Within PET-OMAD-S (machine-learned potential), Hf2NbZn (space group P4/mmm) is found to have an elastic constant C44 of 54.78 GPa and a Poisson's ratio (Hill average) of 0.411.
Sc3Te2S2 (space group C2/m) was studied in hybrid DFT (HSE06), where its formation energy equals -1.8 eV per atom.
Within PET-MAD-S 1.6 (machine-learned potential), ZnAg$_{2}$Ca$_{3}$ (space group Cmmm, orthorhombic) (remark: without LO-TO splitting) is found to have a highest zone-center phonon frequency of 181 cm⁻¹.
Li$_{2}$RbCsTe$_{2}$ (space group P4mm, tetragonal) was studied in optB88-vdW, where its mean electron effective mass equals 0.24 electron masses.
Within hybrid DFT (HSE06), SnSi$_{4}$Ge$_{2}$C (space group Pm, monoclinic) (+2% biaxial strain in the (001) plane, other dimensions held) is found to have a calculated band gap of 0.0 eV.
TiNbCN (space group P$\bar{6}$m2, hexagonal) was studied in PET-OMat-S (machine-learned potential), where its formation energy equals -0.8 eV per atom.
half-Heusler TiPtGe (space group F-43m) (-1% uniaxial strain along [001]) was studied in WC, where its calculated band gap equals 0.8 eV.
EuGe2-type BaSi$_{2}$ (at 6 GPa) was studied in DFT (r2SCAN), where its resistivity at 300 K equals 25 μΩ cm.
rhombohedral Y2LuAlO6 (space group R-3, No. 148) (-2% biaxial strain parallel to (10-10)) was studied in r²SCAN0+SOC, where its calculated band gap equals 6.9 eV.
Within MACE-MPA-0 (machine-learned potential), V6WMo (space group Amm2) (remark: without LO-TO splitting) is found to have a highest zone-center phonon frequency of 284 cm⁻¹.
Ga2AlB2N5 (space group Imm2) (at 4 GPa) was studied in r²SCAN+rVV10, where its lowest optical phonon at the zone centre (negative if imaginary) equals 157.2 cm⁻¹.
SnNi$_{4}$Ag (space group F$\bar{4}$3m, cubic) (on the lattice of AgCu4Sn) was studied in hybrid DFT (HSE06) (remark: without LO-TO splitting), where its highest zone-center phonon frequency equals 268 cm⁻¹.
Within MACE-MPA-0 (machine-learned potential), Ga2AlAsP4 (space group Amm2) is found to have a volume of 21 Å³ per atom.
InTlSe$_{2}$ (space group R3m, rhombohedral) was studied in WC, where its calculated band gap equals 0.2 eV. Experimentally, InTlSe2 (I4/mcm) has a band gap of 1.1 eV.
AuLa$_{2}$CaSr (space group P4/mmm, tetragonal) (on the lattice of SrCaLa2Rh) was studied in hybrid DFT (HSE06), where its calculated band gap equals 0.0 eV.
Within GLLB-SC, PbZr$_{2}$GeS$_{6}$Se$_{2}$ (space group Cm, monoclinic) (+1% biaxial strain in the (100) plane, other dimensions held) is found to have a calculated band gap of 1.2 eV.